* Y2In on AlGaN2(000-1): r²SCAN with HSE06 band edges (remark: this method failed its lab check) Schottky barrier height for electrons 2.48 eV, Schottky barrier height for holes 1.70 eV
* cubic GeTe (100) with a Na3AgO2 (110) overlayer: r²SCAN+rVV10 with HSE06 band edges VBO (Na3AgO2 − GeTe) -0.72 eV, CBO (Na3AgO2 − GeTe) 1.30 eV
* Ti2O (0001) grown on LaCuO2 (01-12): r²SCAN+rVV10 shortest film–substrate distance 1.95 Å, interface dipole (ID) 2.30 eV
* ZrSi2 (001) grown on Tl2BeF4 (001): r²SCAN+rVV10 shortest film–substrate distance 2.12 Å, interface dipole (ID) 0.87 eV
* TaAs2 (20-1) on Li2S (111): r²SCAN+rVV10 with HSE06 band edges (remark: this method failed a lab check: a barrier's change between two metals on one substrate) Schottky barrier height for electrons 3.30 eV, Schottky barrier height for holes 1.02 eV
* Rh (001) on tungsten carbide-type TaN (10−10): r²SCAN+rVV10 interfacial separation 1.91 Å
* Si/Si0.125Ge0.84375Sn0.03125 heterostructure, coherently strained to (110)-oriented Si: HSE06 + spin-orbit coupling CBO (Si0.125Ge0.84375Sn0.03125 − Si) 0.018 eV
* SiO2(amorphous)/HfO2(largely crystalline) with a layer of 50% Mg–50% Ti mixed oxide: r2SCAN meta-GGA (remark: a learned potential made the glass) ΔVt -0.203 V, additional thickness 1.973 Å, formation energy per cation from the crystalline oxide 0.163 eV
* P63/mmc Ti3Al(0001) on R-3c InF3(01-12): r²SCAN+rVV10 with HSE06 band edges (remark: this method failed a lab check: a barrier's change between two metals on one substrate) Schottky barrier height for electrons -0.03 eV, Schottky barrier height for holes 6.46 eV
* In0.9375Al0.0625As/In0.75Al0.25As0.4375Sb0.5625 heterostructure, coherently strained to (001)-oriented GaSb: HSE06 + spin-orbit coupling CBO (In0.75Al0.25As0.4375Sb0.5625 − In0.9375Al0.0625As) 0.541 eV, VBO (In0.9375Al0.0625As − In0.75Al0.25As0.4375Sb0.5625) -0.403 eV, calculated Eg(In0.9375Al0.0625As) 0.359 eV, calculated Eg(In0.75Al0.25As0.4375Sb0.5625) 0.497 eV
* Pb (111) on YOF (0001): r²SCAN+rVV10 with HSE06 band edges Schottky barrier height for electrons 2.86 eV
* P63/mmc MoSe2(0001) on P42/mnm MgF2(101): r²SCAN+rVV10 ideal work of separation (W_sep) 0.28 J/m2, shortest film–substrate distance 3.10 Å, interface dipole (ID) -0.02 eV